Computed values

Ge3Sb6Se2STe9, nanosheet by revTPSS (remark: doubtful: it includes the strain energy of another functional's geometry) -> energy of formation -0.14 eV per atom
molybdenum tin sulfide (Mo3SnS8) (P-6m2), neutral V_S center (site 1 of 4), 36-atom supercell, elemental reference states by r2SCAN+D3(BJ) -> defect formation energy 3.60 eV
Sb3GaSe4Te2 (Cm) by hybrid DFT (HSE06) -> theoretical band gap 0.53 eV
ZrHf2S2Se4 (Cm), nanosheet, 1 layer thick by rev-vdW-DF2 (remark: doubtful: it includes the strain energy of another functional's geometry) -> energy of formation -1.43 eV per atom